Computed values

At the DFT-r2SCAN level, an ordered alloy with Te substituting for 1 of 8 P atoms in indium phosphide (InP) in F4̄3m, no. 216 (neutral In8P7Te cell of symmetry F-43m, in tension along [111], other stresses relaxed) shows a volume strain εV in tension at ε = 15% of 8.6 %, a volume strain εV in tension at ε = 16.7% of 10.0 %, a volume strain εV in tension at ε = 17.5% of 10.8 %, a volume strain εV in tension at ε = 18.8% of 12.1 % and a volume strain εV in tension at ε = 20% of 13.6 %.

At the PBEsol ΔSCF on r²SCAN+rVV10 geometries level, an O atom (bonded to C and Sn, and to Cu of the surface; one of 2 alike) of intact adsorbed Sn(OMe)4 on pristine copper (111) substrate (coverage 1.14 per nm²) (remark: not checked against measurements; partly dissociated, with a bond stretched by over 18%) shows a core-level O 1s binding-energy shift (relative to O bonded to C and Sn in gaseous Sn(OMe)4, after adding the adsorbate-free surface's work function) of -1.98 eV.

At the PBEsol on HSE06 geometries level, Ga on Mg's site next to Ga on Mg's site in MgO in Fm-3m (charge +1, spin 1/2, about C2v symmetry, nucleus: O with 1 Ga at 2.04 Å and 5 Mg at 2.11 to 2.19 Å, 4.74 Å from the atom with the most spin, mean of 2 alike) (remark: this charge is never the stable one) shows a ¹⁷O isotropic hyperfine coupling constant of -18.7 MHz, an anisotropic ¹⁷O hyperfine coupling constant b (A∥ = a + 2b) of -0.60 MHz, a ¹⁷O CQ of -2.46 MHz and an integrated spin magnetization in the atom's Voronoi volume of 0.006 electrons.

At the r²SCAN+rVV10 on r²SCAN geometries level, an extra Ta atom in amorphous Al2O3 (Fermi level at mid-gap) (remark: not checked against measurements; a learned potential made the glass; a higher charge may be more stable) shows a preferred charge state of 3 e.

At the HSE06-D3(BJ)//r²SCAN+rVV10 level, the etch step (*N)3Si(NH2) + HCl(g) → (*N)2SiCl(NH2) + *NH (HCl breaking the Si-N back bond) on amorphous Si3N4 with 4.3 NH2 and 4.3 NH per nm² (at a site where one Si atom starts bonded to N at 1.73, N at 1.73, N at 1.79, N at 1.79 Å, 1.16 nm² cell) (remark: r2SCAN+rVV10 missed its lab check on barriers; a higher saddle may lie on the way; its edge-sharing tetrahedra may be unusually reactive; one patch of a glass that a learned potential made; one site of one small amorphous model; the saddle covers only a later part of the step; the surface is metastable, as it has a lower form) shows a barrier height measured from the adsorbed state of 1.75 eV and an ETS − E_separated reactants of 0.34 eV.

At the optB88-vdW//rev-vdW-DF2 level, the bond scission of adsorbed Rh(CH₂CHCH₂)₃ that gives Rh(CH₂CHCH₂)₂(CH₂CHCH)* and H* on rhodium (100) (remark: the same calculation in rev-vdW-DF2 missed its lab check; it probably has a faster way to split) shows a transition-state level on the energy profile, with the gas-phase reactant as zero of -3.82 eV.

According to rev-vdW-DF2, an ordered monolayer of the carboxylic acid C7HF5O2 (R-COOH → RCOO* + ½ H2, R = pentafluorophenyl) on pristine (111) facet of Al (4.15 molecules per nm², 2 per cell) has an average number of bonds to the surface of 2 per molecule and an average length of the bonds between the molecule's oxygen and surface aluminum of 1.90 Å.

At the harmonic transition-state theory on rev-vdW-DF2 level, the reaction Mo(Cp)* → Mo* + (Cp)* on Mo(110) (remark: this method missed its lab check on barriers; an adsorbate's ring lies on the surface, and has nearly left its metal) shows a log10(kf/s⁻¹) at 200 °C of 11.0, a log10(kf/s⁻¹) at 300 °C of 11.3 and a log10(kf/s⁻¹) at 400 °C of 11.5.

At the DFT-r2SCAN level, an O atom (bonded to 2 In and 2 Zn; 3.18 Å from the defect) at an O vacancy with one H 2.2 Å away (charge -1; as H on metal; the missing O was bonded to 2 In and 2 Ga; the metals nearest to the vacant site are In at 1.5 Å, Zn at 1.7 Å, In at 2.3 Å, Ga at 2.8 Å and Ga at 3.7 Å) in amorphous mixed oxide of indium, gallium and zinc in the atomic proportions 4:2:3 (remark: not checked against measurements; a learned potential made the glass; metals trap two of the electrons, and in HSE06 such forms are almost never as stable as charge +1; without the cell's charged background, about 0.2 eV higher per unit of positive charge; with the core hole its sign may differ) shows an initial-state O 1s binding energy relative to the average for oxygen in the defect-free film of -0.28 eV and an O 1s binding energy shift without final-state effects, relative to the same atom in the absence of the defect of 0.06 eV.

At the HSE06-D3(BJ)//r²SCAN+rVV10 level, the etch step (*Si)3Si(OH) + HF(g) → (*Si)2SiF(OH) + *SiH (HF breaking the Si-Si back bond) on OH-passivated Si(111) with one OH per outermost Si atom (1.15 nm² cell) (remark: r2SCAN+rVV10 missed its lab check on barriers) shows a barrier height ΔE‡ above the adsorbed pre-reaction complex of 1.99 eV, an energy of the transition state with respect to the infinitely separated reactants of 1.25 eV and a backward barrier of 1.83 eV.

According to r²SCAN on HSE06 geometries, substitutional Ti on the Si site adjacent to substitutional F on the C site in 4H-SiC (4H polytype, charge 0, spin 1/2, on the hexagonal site of Si and the quasi-cubic site of C, about Cs symmetry, nucleus: Si with 4 C at 1.87 to 1.90 Å, 3.25 Å from the atom with the most spin, mean of 2 alike) has an integrated spin magnetization in the atom's Voronoi volume of 0.002 electrons.

At the HSE06 (partly with r²SCAN force constants) + T-matrix and Boltzmann transport level, substitutional Cr on the Sn site in rutile SnO₂ (neutral, 2 unpaired electrons, 1e20 defects/cm³) (remark: the same calculation in r2SCAN missed its lab check; leaves out scattering by the defect's spin or reorientation) shows a lattice thermal conductivity perpendicular to the c axis at 300 K of 35.2 W m-1 K-1 and a phonon thermal conductivity parallel to the c-axis at T = 300 K of 50.2 W m-1 K-1.